Computed values

Formula  Space group  Case  Theory  Remark  Surface energy γ [J m-2]
(1 0 0) Ni<sub>2</sub>ZrAl surface  #225  without spin polarization  r2SCAN  -  2.29
(1 1 1) LaPt surface  #63  -  PBE  -  0.78
(10-17) BaAcTe<sub>2</sub> surface  #166  -  r2SCAN  -  0.52
(1 0 1) Pd<sub>4</sub>PbGeAs<sub>2</sub> surface  #44  -  r2SCAN+rVV10  -  0.96
(0001) ordered Zr<sub>0.5</sub>Ti<sub>0.5</sub>O surface  #174  -  r2SCAN  -  2.22
(1 0 1) KPtGe<sub>3</sub> surface  #107  -  r2SCAN+rVV10  -  0.82
(0001) RbLaPt<sub>4</sub> surface  #164  same orientation, cut at a different position  r2SCAN+rVV10  -  0.69
(21-30) AcS surface  #194  -  r2SCAN+rVV10  -  1.03
(3 1 1) NaCl-type ThN surface  -  -  PBE  -  1.45
(0 0 1) Ca<sub>2</sub>Ru<sub>3</sub>IrSi<sub>4</sub> surface  #132  same orientation, cut at a different position  r2SCAN  -  1.34
La3Bi  Pm-3m  (111) surface  PBE  -  0.68
(1 1 1) PbHfO<sub>4</sub> surface  #113  -  r2SCAN+rVV10  may be polar  1.56
(1 1 2) CeIr<sub>2</sub>Be<sub>2</sub> surface  #139  -  r2SCAN  -  1.38
(10-10) PaB<sub>2</sub> surface  #191  -  PBE  -  2.73
(0 0 1) BaCaMg<sub>2</sub>Si<sub>2</sub> surface  #129  -  PBE  -  0.22
RaPd2P2  I4/mmm  (001) surface  r2SCAN  -  0.71
(10-11) delafossite CuRhO<sub>2</sub> surface  #166  -  r2SCAN  -  1.70
(0 0 1) SrTh<sub>3</sub>Au<sub>2</sub> surface  #123  -  r2SCAN  -  0.87
(10-10) La<sub>3</sub>CuGeS<sub>7</sub> surface  #173  -  r2SCAN  -  0.65
(1 0 0) ZrRhGe surface  #62  -  r2SCAN+rVV10  -  2.47
(1 0 0) CoRhO<sub>2</sub>(OH)<sub>2</sub> surface  #12  without spin polarization  r2SCAN+rVV10  -  0.75
(1 1 1) PtSi<sub>53</sub> surface  #216  -  r2SCAN  -  1.46
Ni3VS4  P-43m  (110) surface, no spin  PBE  -  0.50
(2 1 1) antiperovskite La<sub>3</sub>InN surface  #221  -  r2SCAN+rVV10  -  1.19
(3 1 1) LuZrOs<sub>2</sub> surface  #225  -  r2SCAN  -  2.32
(0 0 1) K<sub>5</sub>Ru<sub>4</sub>Zn<sub>2</sub>As<sub>6</sub> surface  #139  -  r2SCAN+rVV10  -  0.17
BaTh2Si6  P6/mmm  (0001) surface  r2SCAN+rVV10  -  1.14
(10-10) NbAu<sub>2</sub> surface  #191  -  r2SCAN  -  1.86
(0001) CaLaSi surface  #194  -  r2SCAN  -  0.68
(0 0 1) CsPd<sub>2</sub>Sb<sub>2</sub> surface  #139  same orientation, cut at a different position  r2SCAN+rVV10  -  0.51
LuAu2  I4/mmm  (001) surface  r2SCAN+rVV10  -  1.76
BaLa3  Pm-3m  (221) surface  PBE  perhaps lowered by a distortion  0.55